compound; space group; method; net moment [μB per atom]
Ra3In2O5I2; I4/mmm, tetragonal; r²SCAN+rVV10; 0.00
Ca2PtIn; Fm-3m, cubic; PBE; 0.00
Tc3As7; Im-3m; r2SCAN; 0.00
PbPtO2; Imma, orthorhombic; r²SCAN+rVV10; 0.00
Ca2AuSi; Amm2, orthorhombic; r2SCAN; 0.00
NaCl-type lanthanum monosulphide; -; PBE; 0.00
TaMoN; P4/nmm, tetragonal; PBE; 0.00
LaZrBi; I4/mmm; r²SCAN+rVV10; 0.00
KLaTe2; R-3m, rhombohedral; r²SCAN+rVV10; 0.00
CsBe2BS4; Ima2, orthorhombic; r²SCAN+rVV10; 0.00
Ba2EuO3; P-3m1, trigonal; r2SCAN; 0.00
calcium diantimonide; P2_1/m, monoclinic; PBE; 0.00